Relaxed structures from a DFT study of Ge on Si's site next to interstitial Cu in SiO2 (P3221)

They can include metastable forms, forms that only their symmetry keeps from distorting, and reference structures, such as a clean host or a free molecule. Many lattices were held, and may come from another functional. Learned potentials proposed many of the starting structures, and made any amorphous part.

A supercell with the defect (1 Cu, 1 Ge, 96 O and 47 Si atoms, charge +1), relaxed in r2SCAN:
145
Lattice="-12.2981 4.2602 0 -2.4596 -12.7805 0 7.3788 4.2602 10.8321" pbc="T T T"
Si -6.084 -10.5 0.001
Si -8.502 -6.26 0.016
Si -3.643 -6.205 -0.001
Si -10.999 -2.025 0.01
O -4.626 -10.21 0.647
O -7.039 -6.004 0.641
O -2.164 -6.002 0.618
O -4.631 -1.768 0.612
O -12.059 2.351 0.644
O -7.091 2.493 0.643
O -11.795 -5.818 0.658
O -9.543 -1.779 0.653
Cu 0.28 0.006 0.715
O -9.548 1.717 1.131
O -2.161 -10.919 1.196
O -9.463 -6.792 1.213
O -4.598 -6.751 1.186
O -2.219 -2.639 1.154
O -12.01 -2.513 1.173
O -7.078 -2.513 1.158
O -4.618 1.794 1.174
Si -3.671 -10.674 1.844
Si -10.914 -6.505 1.848
Si -6.065 -6.527 1.823
Si -1.179 -6.524 1.791
Si -8.534 -2.281 1.812
Si -3.668 -2.292 1.797
Si -10.976 1.89 1.827
Si -6.085 2.005 1.814
O -11.605 -7.875 2.357
O -6.599 -7.924 2.429
O -1.711 -7.916 2.419
O -6.592 0.613 2.45
O -1.645 0.657 2.414
O -9.055 -3.665 2.458
O -4.222 -3.632 2.481
O -11.492 0.532 2.482
O 1.338 -1.157 2.904
O -3.511 -1.132 2.907
O -3.602 -9.604 3.026
O -6.025 -5.439 3.021
O -1.114 -5.429 2.983
O -8.464 -1.159 2.975
O -6.036 3.129 2.975
O -10.851 -5.47 3.082
Si -7.542 -8.511 3.606
Si -2.618 -8.473 3.639
Si -0.17 -4.307 3.65
Si -7.536 -0.004 3.61
Si -2.597 0.01 3.573
Si -10.032 4.272 3.56
Si -9.946 -4.263 3.665
Si -5.129 -4.261 3.66
O -8.458 -7.344 4.241
O -1.079 -3.114 4.24
O -8.49 1.147 4.225
O 1.322 1.147 4.207
O -3.526 1.171 4.181
O -3.534 -7.314 4.268
O -10.899 -3.121 4.287
O -6.079 -3.126 4.299
O -1.659 -0.607 4.731
O -9.085 3.654 4.703
O -1.674 -9.125 4.774
O 0.755 -4.903 4.828
O -8.992 -4.833 4.837
O -4.162 -4.835 4.825
O -6.608 -0.605 4.79
O -4.152 3.648 4.777
Si -8.504 -6.252 5.433
Si -3.599 -6.211 5.447
Si -6.092 -1.985 5.446
Si -1.138 -1.983 5.397
Si -8.542 2.288 5.371
Si -3.621 2.251 5.382
Si 1.291 2.254 5.399
Si 1.314 -6.277 5.465
O -4.609 -1.764 6.047
O 0.325 -1.736 6.027
O 2.762 2.456 6.028
O -7.07 2.573 5.969
O -7.04 -6.046 6.074
O -2.124 -5.985 6.056
O -9.534 -1.76 6.125
O -2.178 2.477 6.06
O -4.645 1.683 6.498
O 0.317 -6.795 6.625
O -4.57 -6.743 6.628
O -2.136 -2.465 6.573
O 2.779 -2.459 6.564
O 0.29 1.753 6.563
O -7.061 6.019 6.584
O -7.06 -2.453 6.654
Si -6.099 1.983 7.119
Si -6.045 -6.535 7.243
Si -1.153 -6.525 7.232
Si -3.6 -2.256 7.209
Si 1.313 -2.242 7.207
Si -1.166 1.98 7.22
Si 3.765 1.981 7.204
Si -8.527 -2.256 7.288
O -6.747 0.626 7.703
O -1.699 -7.91 7.849
O -4.103 -3.655 7.848
O 0.773 -3.632 7.829
O -9.016 -3.656 7.928
O -1.678 0.592 7.865
O 3.25 0.603 7.865
O -4.106 4.858 7.877
O -5.966 3.039 8.332
O -6.005 -5.405 8.411
O -1.094 -5.405 8.397
O -3.559 -1.163 8.405
O 1.366 -1.141 8.389
O -1.104 3.103 8.384
O 3.82 3.113 8.365
O 3.816 -5.419 8.486
Si 2.302 -8.554 9.04
Si -5.048 -4.252 9.005
Si -0.151 -4.247 9.005
Si -2.608 -0.017 9.04
Si 2.283 0.023 9.026
Si -7.61 0.11 8.963
Si -5.056 4.185 8.991
Si -0.179 4.263 9.014
O -6.021 -3.083 9.614
O 3.753 -3.005 9.6
O 1.334 1.189 9.615
O -6.065 5.288 9.616
O -1.111 5.434 9.626
O 1.404 -7.412 9.727
O -1.076 -3.108 9.672
O -3.553 1.128 9.669
O -6.563 -0.299 10.148
O -4.167 -4.854 10.223
O 0.798 -4.874 10.152
O -1.681 -0.625 10.216
O 3.191 -0.545 10.243
O 5.686 3.529 10.201
O -4.149 3.621 10.2
O 0.741 3.671 10.207
Ge -5.959 -1.772 10.775
Si 6.122 2.088 10.799
Si 1.275 2.274 10.813
Si -1.159 6.522 10.815
